DFT results

| formula | symmetry | system | theory | remark | result |
|---|---|---|---|---|---|
| Mn(C$_{4}$H$_{4}$N$_{2}$)$_{2}$(SeCN)$_{2}$ | C2/m | - | r2SCAN+rVV10 | - | phonon free energy at 50 K 178 meV per atom; phonon free energy at 100 K 176 meV per atom; phonon free energy at 200 K 167 meV per atom; phonon free energy at 298 K 154 meV per atom; phonon free energy at 600 K 91 meV per atom; phonon free energy at 1000 K -33 meV per atom |
| α-bismuth tantalate | - | - | DFT-r2SCAN | - | u$_{rms}$(Bi) along a at 298 K 0.082 Å; r.m.s. amplitude of vibration of bismuth parallel to the b axis at 298 K 0.090 Å; r.m.s. amplitude of thermal vibration of Bi along the c-axis at T = 298 K 0.075 Å; u$_{rms}$(Ta) along a at 298 K 0.059 Å; r.m.s. amplitude of vibration of tantalum parallel to the b axis at 298 K 0.064 Å; r.m.s. amplitude of thermal vibration of Ta along the c-axis at T = 298 K 0.064 Å |
| elpasolite Cs$_{2}$NaHoCl$_{6}$ | - | - | r2SCAN+rVV10 | - | root-mean-square displacement of Cs along one axis at 0 K 0.053 Å; root-mean-square displacement of Na along one axis at 0 K 0.067 Å; root-mean-square displacement of Ho along one axis at 0 K 0.037 Å; root-mean-square displacement of Cl along one axis at 0 K 0.071 Å |
| TmRh3C | Pm-3m | mobile holes (h⁺) | r2SCAN+SOC | The undoped crystal's own electrons and holes change the coefficient by 10 μV/K or more up to 10²⁰ per cm³ at 300 K, up to 10²¹ at 600 K and up to 10²¹ at 900 K, and the second set's often at heavier doping and lower temperature too. Those values, of which some even have their sign reversed, hang on the overlap, and on giving electrons and holes the same relaxation time. r2SCAN can close a real gap. In the DFT code and without spin-orbit coupling, HSE06 gives these bands no gap | peak thermoelectric power factor per relaxation time at 300 K 10 ×10¹⁰ W/(m K² s); peak thermoelectric power factor per relaxation time at 600 K 16 ×10¹⁰ W/(m K² s); peak thermoelectric power factor per relaxation time at 900 K 19 ×10¹⁰ W/(m K² s) |
| RbCu2TaTe4 | Ama2 | electrons | HSE06+SOC | - | peak thermoelectric power factor per relaxation time at 300 K 11 ×10¹⁰ W/(m K² s); peak thermoelectric power factor per relaxation time at 600 K 18 ×10¹⁰ W/(m K² s); peak thermoelectric power factor per relaxation time at 900 K 21 ×10¹⁰ W/(m K² s) |
| catamarcaite Cu$_{6}$GeWS$_{8}$ | - | at 600 K | DFT-r2SCAN | - | frequency below which phonons contribute 50% of κ$_{L}$ in 100 nm grains 40 1/cm; frequency below which phonons contribute 90% of κ$_{L}$ in 100 nm grains 59 1/cm |
| β-KSiH3 | Pnma | holes | HSE06+SOC | - | Seebeck coefficient (1e+18 cm⁻³ doping, 300 K) 651 μV/K; Seebeck coefficient (1e+19 cm⁻³ doping, 300 K) 453 μV/K; Seebeck coefficient (1e+20 cm⁻³ doping, 300 K) 257 μV/K; Seebeck coefficient (1e+21 cm⁻³ doping, 300 K) 74 μV/K |
| CsTbZnSe$_{3}$ | Cmcm | - | r2SCAN+rVV10 | - | root-mean-square displacement of Cs along one axis at 0 K 0.049 Å; root-mean-square displacement of Tb along one axis at 0 K 0.037 Å; root-mean-square displacement of Zn along one axis at 0 K 0.049 Å; root-mean-square displacement of Se along one axis at 0 K 0.043 Å |